{"formula": "Cd₆TeS₅", "sg": "No. 8", "xc": "r²SCAN+D3(BJ)", "remark": "without LO-TO splitting", "highest phonon wavenumber at q = 0 (without LO–TO splitting) [cm^-1]": 318}
{"formula": "chalcopyrite MgSiP₂", "sg": "No. 122", "xc": "PET-OMAD-S (machine-learned potential)", "remark": "without LO-TO splitting", "highest phonon wavenumber at q = 0 (without LO–TO splitting) [cm^-1]": 477}
{"formula": "L21 NbCo₂Al", "case": "[001]–[110] shear strain: +3%", "xc": "DFT-r2SCAN", "remark": "without LO-TO splitting", "highest phonon wavenumber at q = 0 (without LO–TO splitting) [cm^-1]": 338}
{"formula": "ordered Mg₀.₂₅Zn₀.₇₅S₀.₇₅Se₀.₂₅", "sg": "No. 38", "case": "-2% (001) biaxial strain", "xc": "DFT-PBEsol", "remark": "without LO-TO splitting", "highest phonon wavenumber at q = 0 (without LO–TO splitting) [cm^-1]": 362}
{"formula": "Cu₂AgZn", "sg": "No. 123", "xc": "HSE03", "remark": "without LO-TO splitting", "highest phonon wavenumber at q = 0 (without LO–TO splitting) [cm^-1]": 191}
{"formula": "Ni₃In₂Ge", "sg": "No. 191", "case": "-1.6% (11-20) biaxial strain", "xc": "DFT-HSE06", "remark": "without LO-TO splitting", "highest phonon wavenumber at q = 0 (without LO–TO splitting) [cm^-1]": 313}
{"formula": "OsO₄", "sg": "No. 121", "case": "at 2 GPa", "xc": "r²SCAN+D3(BJ)", "remark": "without LO-TO splitting", "highest phonon wavenumber at q = 0 (without LO–TO splitting) [cm^-1]": 1030}
{"formula": "ZrTiPd", "sg": "No. 129", "case": "+1.6% (001) biaxial strain, out-of-plane dimension fixed", "xc": "MACE-MPA-0 (machine-learned potential)", "remark": "without LO-TO splitting", "highest phonon wavenumber at q = 0 (without LO–TO splitting) [cm^-1]": 256}